When MgAuZn2(100) surface (I-4m2) (8.1 Å slab) is calculated with DFT (r2SCAN) (remark: doubtful), the work function φ is 4.07 eV.
When Y2ZrZn3(10-10) surface (P-3m1) (12.6 Å slab) is calculated with MGGAC, the work function φ is 3.18 eV.
When SrMgAu2Ga2(10-10) surface (P-3m1) (7.7 Å slab) is calculated with r²SCAN+SOC, the work function φ is 3.41 eV.
We ran DFT (r2SCAN) on the (010) surface of TaW2Mo (Imm2) (9.0 Å film) and found that its work function φ is 4.74 eV.
When LaPdGeP(100) surface (P4/nmm) (12.5 Å slab) is calculated with r²SCAN+SOC, the work function φ is 3.77 eV.
When Hf3NbAl2(11-20) surface (P-3m1) (9.5 Å slab) is calculated with hybrid DFT (HSE06), the work function φ is 4.42 eV.
We ran DFT (r2SCAN) on BaIr2As2(100) surface (I4/mmm) (6.1 Å slab) and found that its work function φ is 3.90 eV.
We ran DFT (r2SCAN) on Ag5Cu(010) surface (Cm) (7.1 Å slab) and found that its work function φ is 4.14 eV.
When SnAs(100) surface (I4mm) (9.9 Å slab) is calculated with hybrid DFT (HSE06), the work function φ is 4.91 eV.
We ran MS1 on MoZn3(111) surface (Pm-3m) (11.0 Å slab) and found that its work function φ is 4.47 eV.
When SrAu2AgZn2(10-10) surface (P-3m1) (11.6 Å slab) is calculated with DFT (r2SCAN), the work function φ is 3.98 eV.
We ran r²SCAN+SOC on Zr4RuRh(101) surface (P4/mmm) (12.5 Å slab) and found that its work function φ is 3.01 eV.
We ran r²SCAN+rVV10 on the (001) surface of CoGa2 (Cmcm) (22.4 Å film) and found that its work function φ is 4.36 eV.
When a bismuth atom occupying a selenium lattice site (BiSe) in a sheet of SnSe2 (1 out of 24) is calculated with rev-vdW-DF2 (remark: doubtful), the work function φ is 5.73 eV.
We ran DFT (r2SCAN) on the (110) surface of HfTiNbPd (P4mm) (4.6 Å film) and found that its work function φ is 3.97 eV.
When the (100) surface of Nb2WTiO8 (Cmmm) (6.8 Å film) is calculated with HSEsol, the work function φ is 4.07 eV.